HfBi [P4/nmm, #129] by r²SCAN+rVV10 => formation energy per atom -0.25 eV per atom
orthorhombic Li₂NiO₂ by r2SCAN => formation energy per atom -1.68 eV per atom
ThHf₂N₄ [Pnma, #62] by r2SCAN => formation energy per atom -1.87 eV per atom
Pd₅AgTe [P4/mmm, #123] by r2SCAN => formation energy per atom -0.19 eV per atom
Ca₆PtAg₅ [Cmmm, #65] by r2SCAN => formation energy per atom -0.40 eV per atom
Cu₁₆Zn₈TiSn₇S₃₂ [Cm, #8] by r²SCANh => formation energy per atom -0.65 eV per atom
LaZn₂PN₄ [I4̄2m, #121] by HSE06 => formation energy per atom -0.77 eV per atom
CuHg3Cd8Te12 [P1] by r²SCAN+rVV10 => formation energy per atom -0.37 eV per atom
Zn₃Ga₂Se₆ [C2, #5] by r²SCAN+rVV10 => formation energy per atom -0.77 eV per atom
AgAl₃Sb₂Te₂ [P4̄m2, #115] by r2SCAN => formation energy per atom -0.34 eV per atom
Cd₃Ga₂Te₆ [C2, #5] by r²SCAN+rVV10 => formation energy per atom -0.45 eV per atom
Al₂SiTe [C2/m, #12] by r2SCAN => formation energy per atom -0.19 eV per atom
Ca3Al2Si3O12 [Ia-3d] by HSE06 => formation energy per atom -3.15 eV per atom [lab value: formation enthalpy = -6640 kJ/mol, or -3.4409 eV/atom (grossular, 298.15 K)]
Fe₂₉InO₄₀ [I4̄, #82] by r²SCAN+U => formation energy per atom -1.65 eV per atom
Zr₂Fe₁₂P₇ [P6̄, #174] by r2SCAN => formation energy per atom -0.56 eV per atom
Cu7Zn4Sn [P-1] by r2SCAN => formation energy per atom -0.03 eV per atom
SmCrB₄ [Pbam, #55] by r²SCAN+rVV10 => formation energy per atom -0.66 eV per atom
Y₈CrNi₈Bi₇ [F4̄3m, #216] by r2SCAN => formation energy per atom -0.60 eV per atom
Y₁₆Al₁₅TiO₄₈ [P1̄, #2] by r²SCAN0 => formation energy per atom -3.70 eV per atom
dirhodium trioxide (Rh₂O₃) [R3̄c, #167] by r2SCAN => formation energy per atom -0.89 eV per atom [lab value: Rh2O3 (phase not stated): formation enthalpy = -382.39 kJ/mol, or -0.79263 eV/atom (298 K)]
Y₂Co₂O₇ [Fd3̄m, #227] by r2SCAN => formation energy per atom -2.37 eV per atom
SrCe₂Cu₄Ge₄ [Immm, #71] by r²SCAN+rVV10 => formation energy per atom -0.57 eV per atom
GdHBrF [R3̄m, #166] by r²SCAN+rVV10 => formation energy per atom -2.44 eV per atom
GdCu₂ [Imma, #74] by r2SCAN => formation energy per atom -0.20 eV per atom